{"formula": "Li3 P1 S2 Se2", "sg": "Fmm2", "case": "neutral sulfur on the selenium site, 32-atom supercell, referenced to the pure elements", "xc": "PET-MAD-S 1.6 (machine-learned potential)", "formation energy [eV]": -0.40}